bare TiN(100), reaction RuCpEt(CO)2 → Ru(C5H5)(CO)2* + Et* (RuCpEt(CO)2 = dicarbonyl(cyclopentadienyl)(ethyl)ruthenium) at a full inhibitor layer of acetic acid (bound by AcOH → C2H3O2* + ½ H2; 5.6 per nm²), 1.78 nm² cell; r²SCAN+rVV10 (remark: an unconfirmed saddle); Ru–C distance of the forming or breaking bond in the activated complex: 3.27 Å; C–Ti distance of the forming or breaking bond in the activated complex: 3.91 Å
clean Cu(111) surface, reaction Ru(tmm)(CO)3 → Ru(tmm)(CO)2* + CO* (Ru(tmm)(CO)3 = tricarbonyl(trimethylenemethane)ruthenium) at a full inhibitor layer of butyl(dimethylamino)dimethylsilane (bound by SiMe2(nBu)(NMe2) → SiC8H20N* + ½ H2; 1.3 per nm²), 1.48 nm² cell; r²SCAN+rVV10 (remark: the inhibitors move aside, over an unknown barrier); Ru–C distance of the forming or breaking bond in the activated complex: 2.68 Å; C–Cu distance of the forming or breaking bond in the activated complex: 1.84 Å